DFT results

| crystal | symmetry | method | remark | ΔHf [eV atom⁻¹] | measured |
|---|---|---|---|---|---|
| calcium copper oxychloride | I4/mmm | MACE-MPA-0 (machine-learned potential) | - | -2.17 | - |
| HfLi₂SSe₂ | C2/m | WC | - | -1.32 | - |
| ordered WSi₁.₅Ge₀.₅ | Amm2 | r²SCAN | - | -0.18 | - |
| Co₅Sc | P6/mmm | r²SCAN | doubtful: it includes the strain energy of another functional's geometry | -0.11 | - |
| IrLiS₂ | P-3m1 | GGA-PBEsol | - | -0.80 | - |
| Ag₂PtSr | Cmcm | GGA-PBEsol | - | -0.30 | - |
| C₈H₆I₄ | P-1 | r²SCAN+D3(BJ) | - | -0.05 | - |
| EuNiSnGe2 | I4mm | GGA-PBEsol | - | -0.54 | - |
| ordered Mg₀.₅Hg₀.₅Se | R3m | r²SCAN-L | - | -0.77 | - |
| Co₅MgV₄ | P4/mmm | SevenNet-0 (machine-learned potential) | - | -0.11 | - |
| Co₃Ti₂Zn | R-3m | RPA@r²SCAN | doubtful: it includes the strain energy of another functional's geometry | -0.16 | - |
| GeLiLuNi | F-43m | LAK | - | -0.51 | - |
| In₆K | Pm-3m | HSE | - | 0.16 | - |
| NiAu2Sn4 | R-3m | GGA-PBEsol | - | -0.19 | - |
| ordered V₂Al₀.₅Ga₀.₅ | Cmmm | OFR2 | - | -0.21 | - |
| GeTe₃Tl | P2₁/m | HSE | doubtful: it includes the strain energy of another functional's geometry | 0.03 | - |
| potassium hexafluoroaluminate | I4/mmm | vdW-DF-cx | - | -3.38 | K3AlF6 (I41/a): formation enthalpy = -3358.1 kJ/mol |
| In₈NiSc₂ | P4/mmm | r²SCAN | - | -0.35 | - |
| Cd₃Ga₂Sr | P6/mmm | LDA | - | -0.23 | - |
| C₅Hf₄W | R3m | PET-OMAD-S (machine-learned potential) | - | -0.16 | - |
| ordered HfSSe₀.₇₅Te₀.₂₅ | P3m1 | LDA | - | -1.45 | - |
| CoRhTiZn | F-43m | GGA-PBEsol | - | -0.56 | - |
| CoV₅ | Cmmm | PET-OMat-S (machine-learned potential) | - | -0.10 | - |
| Ni₂Sn₂VY | R3m | LDA | doubtful: it includes the strain energy of another functional's geometry | -0.46 | - |